Computed values

## HgMg₃S₂Te₂ [P3m1], (112̄0) surface, film thickness 6.5 Å
DFT-PBEsol results
computed E_g: 2.05 eV

## BeSnP2 [I-42d], (110) surface, 9.5 Å film
HSE06@PBE results
computed E_g: 1.05 eV